DFT results

With HSE06 hybrid DFT, we obtain for the (110) surface of chalcopyrite BeSiAs2 in I-42d (ending in BeSiAs2 over BeSiAs2, from the bulk band edges) an ionization energy of 5.55 eV.
With r2SCAN meta-GGA, we obtain for the (101) surface of SrCuSeF in P4/nmm (ending in Sr over CuF, from the bulk band edges) an ionization energy of 2.48 eV.
Calculations on the (112) surface of Ag₂CaF₈Zr in I4̄ (outermost layer F, subsurface F and F, from the bulk band edges) with r2SCAN meta-GGA yield an ionization energy of 6.48 eV.
Calculations on the (011) surface of Ba2ZnAs2 in Ibam (ending in As over Ba, from the bulk band edges) with r2SCAN+rVV10 yield an ionization energy of 3.62 eV.
Calculations on the (101) surface of ZrCuSiAs-type AsLaMnO (outermost layer La, subsurface MnO, from the bulk band edges) with HSE06 hybrid DFT yield an ionization energy of 3.03 eV.
Calculations on the (010) surface of CrO₃Tl in Pnma (outermost layer TlO, subsurface O, from the bulk band edges) with HSE06 hybrid DFT yield an ionization energy of 5.30 eV.
With HSE06 hybrid DFT, we obtain for the (010) surface of MgHg2Te3 in Cmc21 (ending in MgHg2Te3 over MgHg2Te3, from the bulk band edges) an ionization energy of 5.63 eV.
With HSE06 hybrid DFT, we obtain for the (001) surface of ordered ZnGe₀.₅Si₀.₅As₂ in I4̄ (outermost layer half a plane of As, subsurface ZnGe, from the bulk band edges) an ionization energy of 5.39 eV.
With HSE06 hybrid DFT, we obtain for the (0001) surface of rhombohedral SbI3 in R-3 (ending in 3 I over 2 Sb, from the bulk band edges) an ionization energy of 6.39 eV.
Calculations on the (100) surface of Na5Al3F14 in P4/mnc (ending in 2 Na over half a plane of F and 2 F, from the bulk band edges) with r2SCAN meta-GGA yield an ionization energy of 7.34 eV.
Calculations on the (100) surface of zavaritskite (BiFO) in P4/nmm (outermost layer BiFO, subsurface BiFO, from the bulk band edges) with r2SCAN meta-GGA yield an ionization energy of 5.68 eV.
Calculations on the (11-20) surface of Sm3MnAlS7 in P63 (ending in half a plane of S over S (out of SmS2), Sm, SmS (out of SmS2), half a plane of S and Sm, from the bulk band edges) with HSE06 hybrid DFT (remark: 4f levels left out) yield an ionization energy of 6.54 eV.
Calculations on the (001) surface of GeP₃Rb₅ in Pnma (outermost layer Rb, subsurface P, from the bulk band edges) with HSE06 hybrid DFT yield an ionization energy of 2.36 eV.
With r2SCAN meta-GGA, we obtain for the (100) surface of Heusler Ru₂SiTi (outermost layer half a plane of Ru, subsurface TiSi, from the bulk band edges) an ionization energy of 3.27 eV.
With r2SCAN+rVV10, we obtain for the (110) surface of BeSnSb2 in I-42d (ending in Sb over BeSn, from the bulk band edges) an ionization energy of 4.67 eV.
Calculations on the (112̄0) surface of hexagonal GdInO₃ (outermost layer O, subsurface 2 O, 3 In, 2 O, O and Gd₆O₆, from the bulk band edges) with HSE06 hybrid DFT yield an ionization energy of 6.58 eV.